DFT results

## the reaction HCN* → CN* + H* on Al-terminated Ni2Al3(10-11)
RPBE//rev-vdW-DF2 results
transition-state energy relative to the adsorbed reactant: 1.42 eV
transition-state energy referenced to the vapour-phase reactant: -0.32 eV

## reaction Zr(MeCp)2* → Zr(cyclo[C(CH2)CHCHCHCH])(MeCp)* + H* on Si-terminated ZrSi2(021) (axes c < a < b)
optB88-vdW//rev-vdW-DF2 results
remark: the same calculation in rev-vdW-DF2 missed its lab check
transition-state energy relative to the adsorbed reactant: 1.32 eV

## reaction SiH2Cl2* → SiHCl2* + H* on Ni-terminated δ-Ni2Si(100) (axes b < a < c) precovered with 2.9 PF3 per nm², 1.05 nm² surface supercell
RPBE//rev-vdW-DF2 results
remark: the layer rearranges into a higher form than its reference, and a lower one may exist; it may split as it lands
transition-state energy relative to the adsorbed reactant: 0.05 eV

## SiH2I2* ⟶ SiH2I* + I* on a 5.1 nm⁻² F-precovered, Si-terminated IrSi(011) surface (b < a < c), 1.57 nm² surface supercell
rev-vdW-DF2 results
remark: this method missed its lab check on clean surfaces' barriers; it may split as it lands
transition-state energy relative to the adsorbed reactant: 0.53 eV

## AlH2(N(CH3)2)(ads) → AlH2(ads) + N(CH3)2(ads) on RuAl(110) (Al/Ru-terminated)
RPBE//rev-vdW-DF2 results
transition-state energy relative to the adsorbed reactant: 1.63 eV
transition-state energy referenced to the vapour-phase reactant: -1.53 eV

## elementary step AlI* → Al* + I* on the mixed Al/Co-terminated CoAl(110) surface bearing 5.5 pre-adsorbed P per nm², 0.91 nm² surface supercell
rev-vdW-DF2 results
remark: this method missed its lab check on clean surfaces' barriers; the program warned about an electronic state
transition-state energy relative to the adsorbed reactant: 1.15 eV

## reaction Ni(EtCp)2* → Ni(EtCp)* + (EtCp)* on Ni/Si-terminated NiSi(111) precovered with 2.6 H per nm², 1.54 nm² surface supercell
r2SCAN+rVV10//rev-vdW-DF2 results
remark: the same calculation in rev-vdW-DF2 missed its lab check on clean surfaces' barriers; DFT didn't follow the whole path
transition-state energy relative to the adsorbed reactant: 1.21 eV

## the reaction AlH3(N(CH3)3)* → AlH3* + N(CH3)3* on Al-terminated NiAl(100)
optB88-vdW//rev-vdW-DF2 results
remark: the same calculation in rev-vdW-DF2 missed its lab check
transition-state energy relative to the adsorbed reactant: 1.02 eV
transition-state energy referenced to the vapour-phase reactant: -1.73 eV

## surface step Rh(CH2CHCH2)(CO)2(ads) → Rh(CO)2(ads) + CH2CHCH2(ads) on Al/Rh-terminated RhAl(110) with a preadsorbed CH3CH(CH2)CH3 coverage of 2.0 nm⁻², 1.01 nm² surface supercell
RPBE//rev-vdW-DF2 results
remark: the layer rearranges into a higher form than its reference, and a lower one may exist
transition-state energy relative to the adsorbed reactant: 0.54 eV
transition-state energy referenced to the vapour-phase reactant: -0.31 eV
difference in gas-referenced transition-state energy between the covered and clean surfaces (covered − clean): 0.39 eV

## the reaction Ru(C2H5)Cp(CO)2* → Ru(CH3CH)Cp(CO)2* + H* on Ru(10-15) precovered with 8.9 NH per nm², 1.69 nm² cell
r2SCAN+rVV10//rev-vdW-DF2 results
remark: the same calculation in rev-vdW-DF2 missed its lab check on clean surfaces' barriers
transition-state energy relative to the adsorbed reactant: 0.04 eV
transition-state energy referenced to the vapour-phase reactant: -2.01 eV

## the reaction SiHN(CH3)2* → N(CH3)2* + SiH* on Si/Ti-terminated Ti5Si3(0001)
optB88-vdW//rev-vdW-DF2 results
remark: the same calculation in rev-vdW-DF2 missed its lab check; the program warned about an electronic state
transition-state energy relative to the adsorbed reactant: 0.98 eV

## reaction Rh(CH2CHCHCH2)(Cp)* → Rh(CH2CHCHCH)(Cp)* + H* on Rh(111) precovered with 10.2 O per nm², 1.57 nm² surface supercell
rev-vdW-DF2 results
remark: this method missed its lab check on clean surfaces' barriers; an adsorbate's ring lies on the surface, and has nearly left its metal
transition-state energy relative to the adsorbed reactant: 1.46 eV

## SiClF3* → SiF3* + Cl* on Co/Si-terminated CoSi2(110)
rev-vdW-DF2 results
remark: this method missed its lab check
transition-state energy relative to the adsorbed reactant: 0.55 eV
transition-state energy referenced to the vapour-phase reactant: 0.26 eV

## surface reaction WOF4* → WF4* + O* on silicon-terminated tetragonal WSi2(112) precovered with 3.2 N(CH3)2/nm², 1.24 nm² surface supercell
RPBE//rev-vdW-DF2 results
remark: the barrier may be too high, as the path starts above the reactants' lowest state; the surface itself rearranges; a lower path, on which other bonds change too, may exist; only an estimate, as no saddle converged; further bonds break past the saddle; the reactant is unbound in this method, so this means little
transition-state energy relative to the adsorbed reactant: 1.86 eV

## reaction N2H4* → 2 NH2* on Ir(111) precovered with 2.5 Me-amd per nm², 1.61 nm² cell, Me-amd: N,N'-dimethylacetamidinate
optB88-vdW//rev-vdW-DF2 results
remark: the same calculation in rev-vdW-DF2 missed its lab check on clean surfaces' barriers
transition-state energy relative to the adsorbed reactant: 0.41 eV
E_TS − E(separately adsorbed products): 1.32 eV

## the reaction Al(C2H5)3F* → Al(C2H5)3* + F* on Al-terminated D023-ZrAl3(110)
r2SCAN+rVV10//rev-vdW-DF2 results
remark: the same calculation in rev-vdW-DF2 missed its lab check; further bonds break past the saddle
transition-state energy relative to the adsorbed reactant: 1.05 eV

## the reaction AlH2(acac)* → AlH2* + acac* on Pt(111), acac: acetylacetonate
optB88-vdW//rev-vdW-DF2 results
remark: the same calculation in rev-vdW-DF2 missed its lab check; the path may rise further; only an estimate, as no saddle converged; further bonds break past the saddle
transition-state energy relative to the adsorbed reactant: 0.11 eV
transition-state energy referenced to the vapour-phase reactant: -0.24 eV

## reaction Co(iPr-dad)2* → Co(CH3CH(CH3)NCHCNCH(CH3)CH3)(iPr-dad)* + H* on Co/Si-terminated CoSi(100) precovered with 0.6 iPr-dad per nm², 1.56 nm² cell, iPr-dad: 1,4-diisopropyl-1,4-diazabutadiene
r2SCAN+rVV10//rev-vdW-DF2 results
remark: the same calculation in rev-vdW-DF2 missed its lab check on clean surfaces' barriers; the energy of spin polarization is rev-vdW-DF2's; the slab's lower magnetic state isn't used
transition-state energy relative to the adsorbed reactant: 0.55 eV
difference in gas-referenced transition-state energy between the covered and clean surfaces (covered − clean): 0.23 eV

## the reaction Mo(PhMe)2* → Mo(PhMe)* + PhMe* on Mo(110) precovered with 9.1 H per nm², 1.75 nm² cell
r2SCAN+rVV10//rev-vdW-DF2 results
remark: the same calculation in rev-vdW-DF2 missed its lab check on clean surfaces' barriers; the path may rise further; only an estimate, as no saddle converged
transition-state energy relative to the adsorbed reactant: 0.73 eV

## reaction Ti(CH3CH(CH3)O)4* → TiO(CH3CH(CH3)O)3* + CH3CHCH3* on N/Ti-terminated TiN(100)
optB88-vdW//rev-vdW-DF2 results
remark: the same calculation in rev-vdW-DF2 missed its lab check
transition-state energy relative to the adsorbed reactant: 1.12 eV
transition-state energy referenced to the vapour-phase reactant: -3.25 eV

## the reaction AlH2(N(CH3)3)* → AlH2* + N(CH3)3* on Al/Cu-terminated θ-CuAl2(101)
RPBE//rev-vdW-DF2 results
transition-state energy relative to the adsorbed reactant: 0.70 eV

## the reaction Al(acac)I2* → AlI2* + acac* on Al/Cu-terminated η2-CuAl(001) (axes b < c < a), acac: acetylacetonate
rev-vdW-DF2 results
remark: this method missed its lab check
transition-state energy relative to the adsorbed reactant: 0.81 eV
transition-state energy referenced to the vapour-phase reactant: -1.56 eV

## CH3CC_ads → CH2CC_ads + H_ads on silicon-terminated Mo5Si3(110)
r2SCAN+rVV10//rev-vdW-DF2 results
remark: the same calculation in rev-vdW-DF2 missed its lab check; the barrier may be too low, as DFT didn't follow the whole path
transition-state energy relative to the adsorbed reactant: 1.42 eV

## Ni(CH2CHCH2)2* → Ni(CH2CHCH2)* + CH2CHCH2* on H-precovered, Si-terminated NiSi2(111) (7.8 H/nm²), 1.15 nm² surface supercell
r2SCAN+rVV10//rev-vdW-DF2 results
remark: the same calculation in rev-vdW-DF2 missed its lab check on clean surfaces' barriers; the layer rearranges into a higher form than its reference, and a lower one may exist
transition-state energy relative to the adsorbed reactant: 0.32 eV

## cleavage of Si2H6* into SiH3SiH2* + H* on a TaSi2(10-12) slab terminated by Si and pre-covered by 7.9 CH3 per nm², 1.53 nm² surface supercell
rev-vdW-DF2 results
remark: this method missed its lab check on clean surfaces' barriers; the surface itself rearranges; an adsorbed state may be short-lived; it may split as it lands; the layer has a lower arrangement that the search missed; the layer rearranges into a higher form than its reference, and a lower one may exist; the barrier may be too low, as DFT didn't follow the whole path
transition-state energy relative to the adsorbed reactant: 0.12 eV

## SiClCH3* → CH3* + SiCl* on the Mo/Si-terminated tetragonal MoSi2(110) surface
RPBE//rev-vdW-DF2 results
transition-state energy relative to the adsorbed reactant: 0.98 eV

## C2H5* → CH3CH* + H* on Hf/N-terminated HfN(100)
rev-vdW-DF2 results
remark: this method missed its lab check
transition-state energy relative to the adsorbed reactant: 1.46 eV

## fragmentation Ta(CH3)Cl2(a) → TaCl2(a) + CH3(a) on (10-11)-oriented ε-TaN with nitrogen termination
optB88-vdW//rev-vdW-DF2 results
remark: the same calculation in rev-vdW-DF2 missed its lab check
transition-state energy relative to the adsorbed reactant: 0.79 eV

## SiH3SiHSiH3* → SiH3SiH* + SiH3* on the Si-terminated TiSi(210) surface (b < c < a)
optB88-vdW//rev-vdW-DF2 results
remark: the same calculation in rev-vdW-DF2 missed its lab check; an adsorbate has partly split
transition-state energy relative to the adsorbed reactant: 0.50 eV